Simulation summary

ordered Hf₀.₅Zr₀.₅O₂ (space group I4₁/a), (001)-plane biaxial strain: +1%, cell clamped out of plane | GGA-PBEsol (remark: without LO-TO splitting) | top optical phonon: 684 cm-1
In₂Sc₃BN₆ (space group Pm) | GGA-PBEsol | volume: 11.5 Å³/atom